DFT results

formula	symmetry	system	method	largest atomic magnetic moment from PBEsol+U+V [μB]
LiAlCr4O6	C222	element: Cr	PBEsol+U+V (U and V by linear response)	3.01
MnFeO3	P-1	element: Fe	PBEsol+U+V (U and V by linear response)	3.84